1. Cu(100), with half a layer of Cl in fourfold hollows (c(2×2)), surface Cu atom (bonded to 12 Cu; 3.4 Å below the surface's top heavy atom; one of 16 alike): r2SCAN on r2SCAN+rVV10 geometries ground-state Bader charge of Cu 0.01 e, net Bader charge of the core-ionized copper atom, core-hole charge included 0.54 e